First-principles data

1. trigonal AlGaInN₃ [P3m1], uniaxial ε_[0001] = +2%, ε⊥ = 0: r2SCANh computed bandgap energy 1.7 eV
2. SiGeO4 [P1], at 2 GPa: PBEsol atomic volume 12 Å^3/atom
3. tetragonal CrRb₂H₅ [P4/mmm]: HISS (remark: not the ground state) elastic stiffness coefficient c33 60.36 GPa, elastic stiffness coefficient c44 15.62 GPa, maximum spin magnetic moment on a single atom 2.421 μB, Poisson's ratio (Voigt–Reuss–Hill average) 0.217, polycrystalline longitudinal sound velocity 3.886 km/s, polycrystalline transverse sound velocity 2.337 km/s
4. MgBe2ZnSe4 [P-42m]: HSE06+BSE refractive index n at 589 nm with electron-hole interaction 2.644